Simulation summary

Task: estimate the r2SCAN meta-GGA result for Os on Zr's site in monoclinic ZrO2 (P21/c) (net spin 1 μB at charge -3 and 0 μB at charge -4, in a metastable form at charge -4) (remark: one charge is never the lowest (negative U); it has rearranged away from the named sites; one charge would lose its carrier to a band; the host also self-traps holes; such values missed their lab check).
Answer: luminescence band width at 0 K for capture of a hole by the defect with charge -4 0.46 eV

Q: What does HISS give for Nb incorporated on the Hf sublattice (NbHf) in monoclinic hafnium oxide (net spin 0 μB at charge +1 and 1 μB at charge 0) (remark: the host also self-traps holes; such values missed their lab check)?
A: The luminescence band width at 0 K for capture of a hole by the defect with charge 0 is 0.59 eV.

Task: estimate the DD-r2SCAN result for Be on C's site in 4H-SiC (P63mc) (on the quasi-cubic site of C, net spin 2 μB at charge 0 and 1 μB at charge -1) (remark: the same atoms are lower as another defect; the spin is unsure; such values missed their lab check).
Answer: photoluminescence linewidth at 0 K for recombination of a conduction-band electron with the defect in charge state 0 0.39 eV and luminescence band width at 0 K for capture of a hole by the defect with charge -1 0.39 eV

Q: What does DD-r2SCAN give for Zn at an interstitial site (Zn(i)) in diamond cubic silicon (Fd-3m) (net spin 1 μB at charge +1 and 0 μB at charge 0) (remark: such values missed their lab check)?
A: The photoluminescence linewidth at 0 K for recombination of a conduction-band electron with the defect in charge state +1 is 0.04 eV and the luminescence band width at 0 K for capture of a hole by the defect with charge 0 is 0.05 eV.

Q: What does HSE06 hybrid DFT give for the Mn-vacancy pair (MnGa–VGa) in wurtzite gallium nitride (P63mc) (net spin 3 μB at charge -2 and 4 μB at charge -3) (remark: such values missed their lab check)?
A: The luminescence band width at 0 K for capture of a hole by the defect with charge -3 is 0.39 eV.

Q: What does DD-r2SCAN give for H at an interstitial site (H(i)) in ordered Hf0.5Zr0.5O2 (Pc) (net spin 0 μB at charge +1 and 1 μB at charge 0) (remark: one charge is never the lowest (negative U); the host also self-traps holes; such values missed their lab check)?
A: The luminescence band width at 0 K for capture of a hole by the defect with charge 0 is 0.66 eV.

Task: estimate the HISS result for a missing In atom (VIn) in ZB indium phosphide (net spin 2 μB at charge -1 and 1 μB at charge -2) (remark: the same atoms are lower as another defect; the spin is unsure; such values missed their lab check).
Answer: photoluminescence linewidth at 0 K for recombination of a conduction-band electron with the defect in charge state -1 0.19 eV

Task: estimate the HISS result for Mn incorporated on the Si sublattice (MnSi) in zinc-blende Si0.5Ge0.5 (F-43m) (an ordered alloy, net spin 3 μB at charge 0 and 4 μB at charge -1) (remark: may be a broken-symmetry spin state; such values missed their lab check).
Answer: luminescence band width at 0 K for capture of a hole by the defect with charge -1 0.07 eV

Task: estimate the DD-r2SCAN result for a missing O atom (VO) in α-quartz silica (net spin 1 μB at charge +1 and 0 μB at charge 0, in a metastable form at charge +1) (remark: one charge is never the lowest (negative U); such values missed their lab check).
Answer: photoluminescence linewidth at 0 K for recombination of a conduction-band electron with the defect in charge state +1 0.84 eV and luminescence band width at 0 K for capture of a hole by the defect with charge 0 0.75 eV

Q: What does HISS give for an O interstitial (O(i)) in c-indium oxide (net spin 1 μB at charge -1 and 0 μB at charge -2) (remark: one charge is never the lowest (negative U); the host also self-traps holes; such values missed their lab check)?
A: The luminescence band width at 0 K for capture of a hole by the defect with charge -2 is 0.45 eV.

Q: What does r2SCAN meta-GGA give for As incorporated on the O sublattice (AsO) in β-gallium oxide (on the O site with 3 Ga neighbours at a mean 1.87 Å, net spin 0 μB at charge +1 and 1 μB at charge 0, in a metastable form at charge 0) (remark: one charge is never the lowest (negative U); the host also self-traps holes; such values missed their lab check)?
A: The luminescence band width at 0 K for capture of a hole by the defect with charge 0 is 0.50 eV.

Task: estimate the r2SCAN meta-GGA result for substitutional N (NGe) in diamond-cubic germanium (Fd-3m) (net spin 0 μB at charge +1 and 1 μB at charge 0) (remark: such values missed their lab check).
Answer: photoluminescence linewidth at 0 K for recombination of a conduction-band electron with the defect in charge state +1 0.05 eV